First-principles data

crystal & symmetry & method & result \\
\hline
Ti2Ga4Te & P4/nmm & r2SCAN+rVV10 & maximum directional plasma frequency ω_p,max 4.16 eV; ħω_p,max − ħω_p,min 1.99 eV \\
PbBi₂Si₂O₈ & R3̄m & HSE & theoretical band gap E_g 2.9 eV \\
CaAc₂Te₇ & Cmmm & r2SCAN+rVV10 & formation energy -1.4 eV atom⁻¹ \\
Ti₄Pd₃Si₅ & Pm & a learned potential, which relaxed it where DFT didn't & MLIP equilibrium volume V_0 14.47 Å3/atom; ML-potential formation energy at its own relaxed geometry -0.713 eV atom⁻¹; E_hull (ML potential only, no DFT relaxation) 54 meV/atom \\